r²SCAN gives Al1 Co7 (space group Fm-3m) a density of states within about 0.4 eV of the Fermi energy of 0.722 states/eV per atom, a spin polarization P close to the Fermi level of -59.21 % and a largest on-site spin moment of 1.911 μ_B.
BEEF-vdW gives B<sub>i</sub><sup>0</sup> in B2 Ba2 Pt7 Sr1 (space group C2/m) (36 atoms/cell) a density of states within about 0.4 eV of the Fermi energy of 0.294 states/eV per atom.
HSE12 gives A15 Ta<sub>3</sub>Au (space group Pm-3n) a density of states within about 0.4 eV of the Fermi energy of 0.793 states/eV per atom.
PBEsol gives Pt substituting for Cu in RuNi2Cu (space group Cm) (1 in 9) a density of states within about 0.4 eV of the Fermi energy of 1.385 states/eV per atom, a spin polarization P close to the Fermi level of -14.72 % and a largest on-site spin moment of 0.396 μ_B.
MGGAC gives W<sub>Sc</sub> (12-fold site) in In3 Pd1 Sc4 (space group P4/mmm) (with 6.25% tungsten) a density of states within about 0.4 eV of the Fermi energy of 0.712 states/eV per atom.
r²SCAN predicts that a neutral V-on-W antisite (site 3 of 3) in V2W3CN4 (space group P3m1) (40-atom cell) (remark: doubtful: the average over energy may be far from the value at the Fermi level itself, and can even change the other way) has a density of states within about 0.4 eV of the Fermi energy of 0.376 states/eV per atom.
r2SCAN-L gives Cr2 Rh1 (space group Fd-3m) a density of states within about 0.4 eV of the Fermi energy of 0.884 states/eV per atom.
HSE06 gives V<sub>Mo</sub><sup>0</sup> (next to 7 Ta and 1 W) in Mo6 Ta5 W1 (space group Immm) (24 atoms/cell) a density of states within about 0.4 eV of the Fermi energy of 0.624 states/eV per atom.
SCAN+rVV10 gives Ga1 N1 Sc1 Y2 (space group P4/mmm) a density of states within about 0.4 eV of the Fermi energy of 0.446 states/eV per atom.
SCAN+rVV10 predicts that HfAsP (space group P4/nmm) has a density of states within about 0.4 eV of the Fermi energy of 0.306 states/eV per atom.
r²SCAN predicts that Zn substituting for Pd (site 5 of 5) in MnPd12Au3 (space group P4/mmm) (1 in 24) has a density of states within about 0.4 eV of the Fermi energy of 0.919 states/eV per atom, a spin polarization P close to the Fermi level of -7.52 % and a largest on-site spin moment of 4.266 μ_B.
SG4 predicts that Hf<sub>Mo</sub><sup>0</sup> in Hf2 Mo1 N3 (space group P-6m2) (48 atoms/cell) has a density of states within about 0.4 eV of the Fermi energy of 0.487 states/eV per atom.
optPBE-vdW gives Ru substituting for Ta in Ta4CuTe4Se4 (space group I-4m2) (1 in 8) a density of states within about 0.4 eV of the Fermi energy of 0.572 states/eV per atom.
rVV10 gives Zn<sub>Ag</sub> in Ag2 Mo5 (space group I4/mmm) (with 10% zinc) (remark: doubtful: the cells may differ in a second way, such as a distortion that only some of them made, so their differences needn't come from the stated change) a density of states within about 0.4 eV of the Fermi energy of 0.765 states/eV per atom.
PBEsol predicts that In substituting for Pd in Co3Pd2 (space group P63/mmc) (25% In) has a density of states within about 0.4 eV of the Fermi energy of 1.028 states/eV per atom, a spin polarization P close to the Fermi level of -64.33 %, a M<sub>tot</sub> per cell of 11.24 μ_B and a largest on-site spin moment of 1.945 μ_B.
HISS predicts that V<sub>N</sub><sup>0</sup> (next to 5 Al and 1 Ti) in Al3 N4 Ti1 (space group I4/mmm) (40 atoms/cell) has a density of states within about 0.4 eV of the Fermi energy of 0.171 states/eV per atom.